With r2SCAN+rVV10, we obtain for tetragonal ordered Mg0.2Hg0.8Te (I-4m2, tetragonal) a states at Fermi level with spin-orbit coupling of 0.01 per eV per atom.
With r2SCAN+rVV10, we obtain for a neutral Zr vacancy in hexagonal BaZrSe3 (P63/mmc) (Zr-rich) (remark: Another defect let the crystal relax to a form that is 21 meV per atom lower, so the crystal is unstable at 0 K, and these numbers are for the undistorted form) a defect formation energy of 6.73 eV.
Calculations on a B-for-Al substitution in wurtzite aluminum nitride (P63mc, hexagonal) with r2SCAN meta-GGA yield a transition level above valence band (+1/0) of 0.04 eV.
Calculations on the B–vacancy pair moving on the Y sublattice in bixbyite yttria (Ia-3, cubic) (q = -3) with r2SCAN meta-GGA yield a migration barrier (in all three dimensions) of 2.48 eV and a top of the highest hop in which the guest moves of 2.45 eV.
Calculations on tetragonal InCuSiS4(112) surface (I-4, tetragonal) (terminated by 2 S over S and, on the other side, terminated by S over CuInSi) with r2SCAN meta-GGA yield a mean surface energy of 0.53 J/m², a filled surface states above valence top of 0.31 eV, an empty surface states below conduction bottom of 0.24 eV and a mean tensile surface stress averaged over directions of 0.1 N/m.
With r2SCAN meta-GGA, we obtain for orthorhombic CuGd2RbS4(001) surface (Cmcm, orthorhombic) (terminated by half a plane of RbCuS over S) a filled surface states above valence top of 0.48 eV and a tensile surface stress averaged over directions of 0.3 N/m.
Calculations on orthorhombic CuCaSrSi3(001) surface (Fmmm, orthorhombic) (terminated by half a plane of Sr over 2 Si) with r2SCAN meta-GGA yield a tensile surface stress averaged over directions of 0.5 N/m.
Calculations on a Zr-for-Lu substitution in tetragonal LuTaO4 (lutetium tantalate) (I41/a, tetragonal) (defect formation energy minimized over growth conditions) with r2SCAN with HSE06 band edges yield a formation energy with Fermi level in mid gap of -1.11 eV.
With HSE06 hybrid DFT, we obtain for Sr on Cs's site in CsSbH2Cl8 (P-1) a transition level above valence band (+1/0) of 2.51 eV, a transition level below conduction band (+1/0) of 0.88 eV, a transition level above valence band (0/-1) of 2.71 eV and a transition level below conduction band (0/-1) of 0.69 eV.
Calculations on hexagonal Fe6ZrGe6(10-10) surface (P6/mmm, hexagonal) (terminated by ZrFe2Ge2 over 2 Ge) with r2SCAN meta-GGA yield a work function of 4.10 eV.
With HSE06 hybrid DFT, we obtain for a N-for-O substitution neighboring a C-for-Al substitution in sapphire (aluminum oxide) (remark: C_Al–N_O(-6) can rearrange into a lower defect; C_Al–N_O(-6) has rearranged away from the named sites; some electrons of C_Al–N_O(-6) may be the host's own; C_Al–N_O(-6) may not be converged; the host may rearrange around C_Al–N_O(-6); the host may rearrange around C_Al(-3)) a binding energy (positive if they attract) (Fermi level at the conduction band's bottom) of -0.06 eV.
With r2SCAN with HSE06 band edges, we obtain for the N self-interstitial in orthorhombic VBa2N3 (Cmce, orthorhombic) (remark: further charges may be stable) a zero phonon line (hole capture at charge -1) of 1.73 eV, a relaxation energy (hole capture at charge -1) of 0.55 eV, a mean phonon energy (hole capture at charge -1) of 85 meV, a classical barrier to nonradiative capture (hole capture at charge -1) of 0.64 eV, an emission peak if radiative (hole capture at charge -1) of 1.18 eV and an emission width at 300 K (hole capture at charge -1) of 0.53 eV.
Calculations on triclinic C7H7LaN2O8(11-2) surface (P-1, triclinic) (terminated by H (out of H2O2) over HO (out of H2O), H (out of H2O), H, HO2 (out of H2O2) and H, from the bulk band edges) with r2SCAN+rVV10 yield an ionization potential of 6.74 eV.
Calculations on a (101)-oriented surface of monoclinic C12H22CaO14 (calcium gluconate) (C2, monoclinic) (terminated by H (out of HO2) over O, H, 2 H, 2 O (out of HO2) and H, from the bulk band edges) with r2SCAN+rVV10 yield an ionization potential of 6.86 eV.
With r2SCAN meta-GGA, we obtain for the neutral Mg vacancy in cubic Mg23La6Sb (Fm-3m, cubic) (32f site at (0.12, 0.12, 0.12), Mg-rich conditions) a defect formation energy of 1.23 eV.
Calculations on hexagonal MgK6O4(10-10) surface (P63mc, hexagonal) (terminated by K over 2 K, from the bulk band edges) with r2SCAN meta-GGA (remark: The ionisation energy lies outside the usual range, so it may be wrong) yield an ionization potential of 1.67 eV.
Calculations on a S-for-O substitution in monoclinic C4H4CaO6 (calcium tartrate) (C2/c, monoclinic) (Wyckoff position 8f (0.1, 0.46, 0.8)) with r2SCAN+rVV10 with HSE06 band edges yield a zero phonon line (electron capture at charge +1) of 5.15 eV, a relaxation energy (electron capture at charge +1) of 1.07 eV, a mean phonon energy (electron capture at charge +1) of 114 meV, a classical barrier to nonradiative capture (electron capture at charge +1) of 3.90 eV, an emission peak if radiative (electron capture at charge +1) of 4.08 eV and an emission width at 300 K (electron capture at charge +1) of 0.83 eV.
Calculations on As2Se3 (P21/c) with r2SCAN+rVV10 yield a layer thickness between outermost nuclei of 2.84 Å, a layer spacing in the crystal of 5.00 Å and a shortest contact between layers of 3.37 Å.
With r2SCAN meta-GGA, we obtain for a neutral Ni vacancy in CaNi2Si (P63/mmc) (Ni-rich) a defect formation energy of 0.93 eV.
Calculations on a random substitutional alloy of (AgxCu1−x)2CdSiS4 (x = 0.75) (Pmn21, orthorhombic) with r2SCAN meta-GGA yield a volume of 21.4 Å³ per atom.
Calculations on triclinic C16H12MnN2O4(011) surface (P-1, triclinic) (terminated by NH over H (out of CH), C, C, 2 C (out of C2H) and H) with r2SCAN+rVV10 yield a moment within spheres of topmost atoms (Mn) of 4.09 μB.
With HSE06 hybrid DFT, we obtain for antisite O on the N sublattice neighboring an Al-for-Si substitution in sinoite (disilicon dinitride oxide) (remark: the host may rearrange around Al_Si–O_N(-2); shallow levels aren't counted) a lowest stable charge of -2 e.
With r2SCAN+rVV10, we obtain for monoclinic Mo6AuTe6 (C2/m, monoclinic) a layer spacing in the crystal of 7.90 Å and a shortest contact between layers of 3.71 Å.
With r2SCAN+rVV10 with HSE06 band edges, we obtain for antisite Ga on the Ag sublattice in tetragonal AlGaAg2Te4 (I-4, tetragonal) (at (0, 0, 0), Wyckoff 2a) (remark: further charges may be stable) a zero phonon line (electron capture at charge +2) of 0.97 eV, a relaxation energy (electron capture at charge +2) of 0.26 eV, a mean phonon energy (electron capture at charge +2) of 17 meV, a lower bound on the Huang Rhys factor (electron capture at charge +2) of 15.6, a classical barrier to nonradiative capture (electron capture at charge +2) of 0.48 eV and an emission peak if radiative (electron capture at charge +2) of 0.70 eV.